## BaSrZn3O5 [No. 38]
HSE06 results
remark: doubtful
calculated band gap: 1.28 eV

## MgLa2GeO6 [R-3], at 20 GPa
HSE06 results
lattice constant a: 5.338 Å
lattice constant c: 12.88 Å
density: 7.376 g/cm³
mean distance to the nearest neighbour: 1.965 Å
shortest distance from La to its first shell of neighbours: 2.402 Å
longest distance from La to its first shell of neighbours: 2.402 Å

## LaAu2Zn2 [No. 69]
r2SCAN+D3(BJ)-ATM results
density of states within about 0.4 eV of the Fermi level: 0.536 states/eV per atom

## WSi3C4 [Amm2]
HSE06 results
volume: 11.0 Å³ per atom

## ZnCdSn2P3Sb [No. 1]
HSE06 results
volume: 26.1 Å³ per atom

## GaAlBP3 [No. 44]
r2SCAN results
lattice constant a: 3.601 Å
lattice constant b: 3.619 Å
lattice constant c: 15.93 Å
density: 3.206 g/cm³
mean distance to the nearest neighbour: 2.204 Å
mean distance from P to its 4 nearest neighbours: 2.245 Å

## TiNiZnIn [No. 216]
HSE06 results
formation energy: -0.22 eV per atom

## Ta3Nb2 [No. 139]
r2SCAN+SOC results
remark: doubtful: it includes the strain energy of another functional's geometry
formation energy: 0.00 eV per atom